Within ωB97X-D3(BJ), gaseous RhH2Cl(PF3)3 is found to have a dipole moment μ of 3.55 D.
Nb_5 on the (101) face of α-cristobalite SiO2, single silanol number 4.9 OH/nm² (lowest in energy among the heaped or upright isomers) was studied in r²SCAN+rVV10 (remark: may include a change of the surface itself), where its shortest intracluster Nb–Nb distance equals 2.45 Å, its shortest distance to a surface O atom equals 2.20 Å, its cluster charge by Bader (QTAIM) partitioning equals 1.14 e, its net spin magnetisation of the cluster by Hirshfeld partitioning equals 0.8 Bohr magnetons and its cluster–support adhesion energy, E_adh (gas-phase cluster fixed in the adsorbed geometry as reference, positive for binding) equals 3.03 eV.
the NH3-promoted hydrolytic scission of the Si–O bond of Si(OH)2-O in the cyclic cluster Si(OH)2O(SiH2O) modelling strained SiO2, in water (associative pathway, 3 additional explicit waters, etchant concentration 1 mol/L) was studied in ωB97M-V/SMD//B3LYP-D4 (remark: this method missed its lab check), where its Gibbs energy change ΔG for forming the prereaction complex from the separated reactants at 25 °C equals 6.9 kJ/mol, its ΔG‡(TS1) vs. separated reactants (Si–O formation + H transfer, 25 °C) equals 22.5 kJ/mol, its ΔG of the adduct intermediate with respect to the separate reactants at 25 °C equals -26.4 kJ/mol, its Gibbs free energy of TS2 (Si–O bond cleavage) relative to the separated reactants at 25 °C equals -19.3 kJ/mol and its G(product complex) − G(separated reactants) at 25 °C equals -79.3 kJ/mol.
A surface Ni atom (bonded to 9 Ni, and to N of the adsorbate; 0.1 Å above the adsorbate-free surface's top heavy atom; one of 3 alike) beside the adsorbed product of the step Ti(NMe2)4 → Ti(NMe2)3* + NMe2* on bare Ni(111) (coverage 1.20 per nm²) was studied in r²SCAN ΔSCF on r²SCAN+rVV10 geometries (remark: its lab check passed, but had no case like this; its calibration, in a metal, may not carry over; the product may have lower forms; about the mean of a spin-split line), where its E_B(Ni 2p3/2) (E_F = 0, calibrated to one experimental line) equals 852.22 eV.
the gas-phase reaction Hf(CH3O)Cl3 + CH3OH → Hf(CH3O)2Cl2 + HCl was studied in PBE0-D3(BJ)//ωB97X-D3(BJ) (remark: the same calculation in ωB97M-V missed its lab check on activation energies; the saddle lies below the separated products), where its activation enthalpy ΔH‡ at 298 K for the singlet pathway from isolated reactants equals 4.3 kJ/mol.
the prereaction complex for the ligand exchange SiHCl(CH3)2(g) + AlH3(g) → SiH2ClCH3(g) + AlH2(CH3)(g) (in the singlet electronic state) was studied in ωB97M-V//ωB97X-D3(BJ) (remark: not checked against measurements), where its relative enthalpy ΔH at 298 K (isolated reactants taken as zero) equals -43.1 kJ/mol.
Substitutional Re on the Cd site (Re(Cd)) in zinc-blende cadmium sulfide [F-43m, cubic] was studied in DD-RSH-CAM, where its minimum Re–S interatomic distance in charge state +3 equals 2.20 Å, its Re off-site displacement, q = +3 equals 0.02 Å, its minimum Re–S interatomic distance in charge state +2 equals 2.26 Å, its Re off-site displacement, q = +2 equals 0.03 Å, its minimum Re–S interatomic distance in charge state +1 equals 2.30 Å and its Re off-site displacement, q = +1 equals 0.03 Å.
Within DFT (r2SCAN), the Rh_Cu–F_Cu defect pair in copper [Fm-3m, cubic] (supercell of 108 sites, pair 4.02 Å apart on sites 3.57 Å apart, no host atom adjacent to both) (remark: this method missed its lab check on indium's pairs in Cu and Ag) is found to have a binding energy (positive for attraction) of 0.021 eV.
a shorted metal-ferroelectric-metal structure of Pca2_1 Hf0.5Zr0.5O2(111) with Ru(0001) as top and bottom electrodes (6 cation planes thick, ordered alloy, hcp Ru strained to fit the film, abrupt single-domain model, polarization counted from cubic fluorite, with Ta in place of the metal of the electrode's first plane at its top interface) was studied in TASK on r²SCAN+rVV10 geometries (remark: not checked against measurements; an electrode reconstructed; such voltages were far off in lab checks, mostly with the wrong sign), where its built-in bias from the top-minus-bottom electron barrier difference at zero electric displacement equals -0.69 V.
Within r²SCAN+rVV10, the etch step *GaCl + *N + HF(g) + H2O(g) → *GaCl-F + *N-H + H2O(g), where F is shared with Ga and Ga (HF splitting its H-F bond over GaCl and N, with H2O as the proton's relay) on GaN(0001) with 3 Cl per 4 outermost Ga atoms (starting geometry around one N atom: N-Ga bonds of 1.93, 1.94, 1.95 and 1.98 Å, in a cell of 1.05 nm²) (remark: not checked against measurements; other bonds change too; the polar slab has an unscreened field) is found to have a co-adsorption energy of both molecules before reaction (negative if bound) of -1.43 eV.
Pd diffusing by the vacancy mechanism in platinum dialuminide [Fm-3m, cubic] (substituting for Al, as a complex with a vacant Al site) was studied in optB86b-vdW on r²SCAN geometries (remark: the same calculation in r2SCAN missed its lab check), where its activation energy of diffusion at a fixed vacancy concentration equals 0.85 eV.
One excess Ti atom in titanium monosilicide [Pnma, orthorhombic] (Si-site kick-out, with the displaced Si kept in the cell) was studied in r²SCAN + defect scattering theory (remark: not checked against measurements; only the initial slope, as a whole at.% may add far less; less reliable, as a host atom has left its site; it's magnetic in only some functionals), where its Δρ_0,avg/c in the dilute limit equals 106 μΩ cm per at.%, its dilute-limit defect resistivity per at.% for current along a equals 109 μΩ cm per at.%, its b-axis residual resistivity per atomic percent in the dilute limit equals 106 μΩ cm per at.% and its c-axis residual resistivity per atomic percent in the dilute limit equals 104 μΩ cm per at.%.
Within HSE06+D3(BJ)//r²SCAN+rVV10, an isolated Bi adatom on the bare InAs(110) surface (remark: the same calculation in r2SCAN+rVV10 missed its lab check on metal adatoms) is found to have a ΔE_ads from the free atom (negative = exothermic) of -1.943 eV.
Within B3LYP-D4/C-PCM, the fourth transition state in the aqueous cleavage of the Si-O bond of SiF3-OSi(OH)3 (a cluster model of SiO2) by acid hydrolysis with H3O⁺ (4 further explicit waters, etchant at 1 mol/L, associative path; at this point: Si-O breaks) is found to have a Si–O distance to the leaving group of 2.196 Å and a magnitude of the imaginary vibrational frequency of 124 cm-1.
Within HSE06 on r²SCAN geometries, an O atom (bonded to 3 In and 1 Ga at 1.87 to 2.39 Å) in amorphous multicomponent oxide with In, Ga and Zn cations in a mole ratio of 5:1:6 (sample 7, generated by quenching, no defect introduced) (remark: such values missed their lab check; a learned potential made the glass) is found to have a C_Q(¹⁷O) of 2.89 MHz.
Within DFT (r2SCAN), a Ga atom (bonded to 4 O; 3.69 Å from the defect) at interstitial H (charge +1; as a hydroxyl; nearest metals Ga at 2.4 Å, Zn at 2.4 Å, Ga at 2.9 Å, Zn at 3.0 Å and In at 3.3 Å) in amorphous multicomponent oxide with In, Ga and Zn cations in a mole ratio of 2:1:2 (remark: such values missed their lab check; a learned potential made the glass) is found to have a quadrupole interaction constant C_Q of the ⁷¹Ga nucleus of -14.8 MHz and an EFG asymmetry parameter η of 0.44.
Within r²SCAN+rVV10, a Mo atom (in Cl3Mo; bonded to 3 Cl, and to 2 Si and 2 Ti of the surface) of reacted MoCl5 (split into Cl3Mo (on Si and Ti) and 2 × Cl (on Ti)) on clean C54-TiSi2(001) (0.64 nm⁻² coverage) (remark: the thin slab distorts; the surface is metastable, as it has a lower form; may be in another magnetic state; other products may be lower) is found to have a shortest Mo–Cl bond length of 2.35 Å, a largest bond length d(Mo–Cl) of 2.45 Å, a length of the shortest bond from molybdenum to surface silicon of 2.38 Å, a longest adsorbate–surface Mo–Si bond of 2.52 Å, a length of the shortest bond from molybdenum to surface titanium of 3.04 Å and a longest adsorbate–surface Mo–Ti bond of 3.08 Å.
Within DD-r²SCAN, a Ga vacancy defect paired with H in an interstitial position (v(Ga)–H(i)) in zinc-blende gallium antimonide [F-43m, cubic] (minimum-energy configuration at every charge state) (remark: not checked against measurements) is found to have an E(2-/-) - E_VBM of 0.23 eV, a shift per unit pressure of the (-1/-2) defect level measured from the valence band edge, E_T − E_V of 0 meV/GPa and a shift per unit pressure of the (-1/-2) trap depth measured from the conduction band edge, E_C − E_T of 145 meV/GPa.
Within DFT (r2SCAN), substitutional C on the S site paired with a W vacancy defect (C(S)–v(W)) in tungstenite (tungsten disulfide) [P6_3/mmc, hexagonal] (2H polytype, at the measured lattice, charge 0, C1 symmetry, local vibrational mode: the 5th highest of 6, mostly of atoms other than the defect's C, in a phonon gap) (remark: its lab check passed, but had no case like this) is found to have a harmonic vibrational wavenumber of 276 cm-1, a harmonic frequency with ¹³C substituted for ¹²C at the defect C atom of 276 cm-1 and a harmonic vibrational wavenumber after ³²S → ³⁴S substitution of one S atom 1.80 Å from the C of the defect of 273 cm-1.
P on C's site next to Sc on Si's site in 4H-SiC [P63mc] (4H polytype, charge +1, spin 1/2, on the quasi-cubic site of C and the quasi-cubic site of Si, about Cs symmetry, nucleus: C with 3 Si at 1.83 to 1.85 Å and 1 Sc at 2.07 Å, 3.68 Å from the atom with the most spin, mean of 2 alike) was studied in DD-PBE0 on HSE06 geometries, where its ∫(ρ↑ − ρ↓) dV over the atom's Voronoi cell equals 0.024 electrons.
Within r²SCAN on HSE06 geometries, substitutional S on the O site (S(O)) in magnesium oxide [Fm-3m, cubic] (charge +1, spin 1/2, about D2h symmetry, nucleus: Mg with 5 O at 1.95 to 2.14 Å and 1 S at 2.31 Å, 2.31 Å from the atom with the most spin, mean of 2 alike) is found to have a magnesium-25 quadrupole coupling constant eQV_zz/h of -8.47 MHz and a ∫(ρ↑ − ρ↓) dV over the atom's Voronoi cell of -0.004 electrons.
Substitutional Ge on the Ga site paired with substitutional Mg on the Ga site (Ge(Ga)–Mg(Ga)) in β-gallium oxide [C2/m, monoclinic] (charge +1, spin 1/2, on the Ga site with 4 O at a mean 1.84 Å and the Ga site with 6 O at a mean 2.00 Å, about C1 symmetry, nucleus: Ga with 4 O at 1.82 to 1.90 Å, 1.9 Å from the atom with the most spin, the higher in isotropic coupling's size of 2 such) was studied in PBEsol on HSE06 geometries, where its nuclear quadrupole coupling constant (NQCC) of gallium-69 equals 25.0 MHz and its ∫(ρ↑ − ρ↓) dV over the atom's Voronoi cell equals -0.003 electrons.
the gas-phase oxidative addition IrH(PF3)3 + SiH4 → IrH2(SiH3)(PF3)3 was studied in ωB97M-V//ωB97X-D3(BJ) (remark: this method missed its lab check on transition metals' reaction enthalpies), where its Δ_rH(298 K) equals -157.8 kJ/mol, its molar Gibbs energy change on reaction at 100 °C and a pressure of 1 bar equals -97.4 kJ/mol, its molar Gibbs energy change on reaction at 200 °C and a pressure of 1 bar equals -81.0 kJ/mol, its molar Gibbs energy change on reaction at 300 °C and a pressure of 1 bar equals -64.8 kJ/mol and its molar Gibbs energy change on reaction at 400 °C and a pressure of 1 bar equals -48.7 kJ/mol.
interstitial B at the Σ9 (221)[1-10] symmetric tilt grain boundary in CsCl-type NiAl (one B atom per 0.25 nm² of boundary, pulled along its normal at 0 K with the lateral lattice held, 56-site bicrystal 4.0 Å across at its narrowest with boundaries 14 Å apart) was studied in RPBE (remark: not checked against measurements; a lower structure of the boundary may exist), where its last normal stress before it first gives way equals 14.8 GPa.
Within r²SCAN+rVV10, rock-salt AlN co-doped with 12.5 at.% Li and 25 at.% Si (cation basis) (σ = 0, single SQS configuration, Al30Si12Li6N48) (remark: not checked against measurements) is found to have an a-axis lattice constant of 4.003 Å.
Within r²SCAN molecular dynamics, the recoil ejection of HfBr2 from the surface of monoclinic-phase HfO2 (-111), bare prior to replacing O with 2 Br (0.8 per square nanometre) (single trajectory, E_recoil = 18.18 eV, HfBr2 with its bridging ligands kicked collectively along the outward normal, 5 Hf–O + 3 Br–Hf bonds to the surface, Hf depth 1.98 Å below the top atom, cell area 1.31 nm², 0 K) is found to have an increase in potential energy at t = 172.42 fs of 12.17 eV, an increase in potential energy at t = 220.42 fs of 12.27 eV and an increase in potential energy at t = 283.32 fs of 12.69 eV.
Within harmonic transition-state theory on r²SCAN+rVV10//rev-vdW-DF2, the reaction RuCp2* → Ru(cyclo[CCHCHCHCH])(Cp)* + H* on Al-terminated RuAl(100) precovered with 3.1 CH3CH(CH2)CH3 per nm² (periodic surface cell of 1.61 square nanometres) (remark: the same calculation in rev-vdW-DF2 missed its lab check on clean surfaces' barriers; the saddle has no imaginary mode on a rigid slab; may be too fast, as any rise to the separated fragments isn't counted) is found to have a log10(k_1/s⁻¹), forward step, T = 200 °C of -0.6, a log10(k_1/s⁻¹), forward step, T = 300 °C of 1.6, a log10(k_1/s⁻¹), forward step, T = 400 °C of 3.2 and a log10 of the probability of reaction per impinging gas molecule at 300 °C, provided the layer does not block it of -9.4.
Within r²SCAN on HSE06 geometries, Hg on Zr's site in monoclinic ZrO2 [P21/c] (charge -1, spin 1/2, about C1 symmetry, nucleus: Zr with 7 O at 2.01 to 2.33 Å, 4.67 Å from the atom with the most spin) (remark: this charge is never the stable one) is found to have a ⁹¹Zr nuclear quadrupole coupling constant (NQCC) of 21.2 MHz and a ∫(ρ↑ − ρ↓) dV over the atom's Voronoi cell of 0.004 electrons.
an orthorhombic (Pca2_1) Hf0.5Zr0.5O2(001) ferroelectric capacitor with Ti-terminated TiN(111) electrodes at zero bias (8 cation planes thick, ordered alloy, rock-salt TiN strained to the film, abrupt single-domain model, polarization relative to cubic fluorite, 1/2 O removed per outermost cation at the top interface, polarized toward the top interface) was studied in HSE06 band edges on the r²SCAN+rVV10 line-up (remark: this method missed its lab check; the film became distorted at an interface), where its conduction-band offset from the electrode Fermi level (P away from the interface) equals 1.41 eV and its n-type SBH (polarization into the interface) equals 0.88 eV.
Cu on Ga's site with added H (charge 0; spin moment 1 μB; 1.5 Å into the amorphous InGaZnO4 from the interface; nearest its centre are Zn at 1.4 Å, O at 1.5 Å and O at 2.0 Å) in a stack of non-crystalline Al2O3 layer over a non-crystalline InGaZnO4 underlayer was studied in PBEsol on HSE06 geometries (remark: atoms' shifts narrowly missed their lab check; one small model of the interface; includes a wider rearrangement of the stack), where its initial-state contribution to the defect-induced Zn 2p binding-energy shift of an atom 1.4 Å from the defect's center equals 0.53 eV, its initial-state contribution to the defect-induced O 1s binding-energy shift of an atom 1.5 Å from the defect's center equals 1.39 eV, its initial-state contribution to the defect-induced O 1s binding-energy shift of an atom 2.0 Å from the defect's center equals 0.32 eV, its initial-state contribution to the defect-induced O 1s binding-energy shift of an atom 2.3 Å from the defect's center equals 0.54 eV, its initial-state contribution to the defect-induced In 3d binding-energy shift of an atom 2.6 Å from the defect's center equals 0.28 eV and its defect-induced ΔE_B(O 1s) (initial state, averaged over 2 atoms 2.7 Å from the defect center) equals 0.55 eV.
gaseous AlCl2(OSiMe3) (name: dichloro(trimethylsiloxo)aluminium) was studied in binary-encounter-Bethe (BEB) theory on G0W0 levels//ωB97X-D3(BJ) (remark: not checked against measurements), where its electron-impact ionisation rate coefficient for Maxwellian electrons at kT = 2 eV equals 3.5e-16 m³/s, its electron-impact ionisation rate coefficient for Maxwellian electrons at kT = 3 eV equals 3.6e-15 m³/s, its electron-impact ionisation rate coefficient for Maxwellian electrons at kT = 5 eV equals 2.8e-14 m³/s and its electron-impact ionisation rate coefficient for Maxwellian electrons at kT = 10 eV equals 1.6e-13 m³/s.
B on Ge's site next to a vacancy of Si in zinc-blende SiGe [F-43m] (an ordered alloy, charge -1, C3v symmetry, local vibrational mode: the 2nd highest of 3, in a phonon gap) was studied in PBEsol at r²SCAN's lattice (remark: its lab check passed, but had no case like this; the ground state's spin is unsure; another spin is lower in r2SCAN), where its ω_harm (64-site cell, 1 k-point) equals 272 cm-1.